Simulation summary

CCSD(T)//ωB97X-D3(BJ) run on the gas-phase dissociative electron attachment e⁻ + GeMe3(NSi2H6) → GeMe2(NSi2H6)⁻ + CH3 (remark: not checked against measurements) finished: thermodynamic threshold energy at 0 K = 1.50 eV
CCSD(T)//ωB97X-D3(BJ) run on gas-phase dissociative electron attachment e⁻ + TeMe(OSiMe3) → TeMe⁻ + OSiMe3 (remark: not checked against measurements) finished: thermodynamic threshold energy at 0 K = 1.20 eV
r2SCAN-D4//ωB97X-D3(BJ) run on the gas-phase dissociative ionization e⁻ + Sb(OH)(OiPr)2 → Sb(OH)(OiPr)⁺ + OiPr + 2 e⁻ (remark: not checked against measurements) finished: thermodynamic threshold energy at 0 K = 10.17 eV
ωB97M-V//ωB97X-D3(BJ) run on the gas-phase dissociative electron attachment e⁻ + Pd(NH2)(hfac) → Pd(NH2)⁻ + hfac, hfac: hexafluoroacetylacetonato (remark: not checked against measurements) finished: thermodynamic threshold energy at 0 K = 2.03 eV
PBE0-D3(BJ)//ωB97X-D3(BJ) run on gas-phase dissociative electron attachment e⁻ + CuCp(NH3) → Cu(NH3)⁻ (as loosely held pieces) + Cp (remark: not checked against measurements) finished: thermodynamic threshold energy at 0 K = 2.27 eV
CCSD(T)//ωB97X-D3(BJ) run on gas-phase ion-pair formation e⁻ + NiCl2(NHMe2) → NiCl2⁻ + HNMe2⁺ + e⁻ (remark: not checked against measurements) finished: thermodynamic threshold energy at 0 K = 6.82 eV
CCSD(T)//ωB97X-D3(BJ) run on gas-phase dipolar dissociation e⁻ + WOCl4(OH2) → WOCl4⁻ + H2O⁺ + e⁻ (remark: not checked against measurements; some of this molecule's thresholds have a large triples correction) finished: thermodynamic threshold energy at 0 K = 9.44 eV
B2GP-PLYP-D3(BJ)//ωB97X-D3(BJ) run on gas-phase ion-pair formation e⁻ + GeCl2(NMe2)2 → GeCl2(NMe2)⁻ + NMe2⁺ (rearranged) + e⁻ (remark: not checked against measurements) finished: thermodynamic threshold energy at 0 K = 5.80 eV
PBE0-D3(BJ)//ωB97X-D3(BJ) run on gas-phase ion-pair formation e⁻ + Mg(EtCp)(NH2) → Mg(EtCp)⁺ + NH2⁻ + e⁻ (remark: not checked against measurements) finished: thermodynamic threshold energy at 0 K = 9.30 eV
B2GP-PLYP-D3(BJ)//ωB97X-D3(BJ) run on gas-phase dissociative ionization e⁻ + W(O)Et4 → W(O)Et3⁺ + C2H5 + 2 e⁻ (remark: not checked against measurements) finished: thermodynamic threshold energy at 0 K = 7.97 eV
CCSD(T)//ωB97X-D3(BJ) run on gas-phase dissociative electron attachment e⁻ + AlMe2(OtBu) → AlMe(OtBu)⁻ + CH3 (remark: not checked against measurements) finished: thermodynamic threshold energy at 0 K = 2.39 eV
r2SCAN-D4//ωB97X-D3(BJ) run on gas-phase dissociative ionization e⁻ + NbF5(thf) → NbF5 + THF⁺ + 2 e⁻, thf: tetrahydrofuran (remark: not checked against measurements) finished: thermodynamic threshold energy at 0 K = 10.05 eV